DFT results

[r2SCAN] BaPb2Zr3O9 in C2: volume = 14.8 Å³ per atom
[r2SCAN+SOC] Hf2ZrTi3Sn3 in No. 38: volume = 20.5 Å³ per atom
[HSE06] SiC2N4 in Pn-3m: volume = 20.9 Å³ per atom
[PET-OMat-S (machine-learned potential)] HfAg in No. 129: volume = 19.6 Å³ per atom
[Stillinger-Weber (force field)] ordered Cd0.2Zn0.8Se0.8Te0.2 in No. 5: volume = 24.8 Å³ per atom
[PBEsol] Cd4Zn2Se5Te in No. 8: volume = 27.2 Å³ per atom
[PET-OMat-S (machine-learned potential)] LaY2B6 in No. 166: volume = 12.8 Å³ per atom
[PBEsol] BaCuSn in C2/m: volume = 28.3 Å³ per atom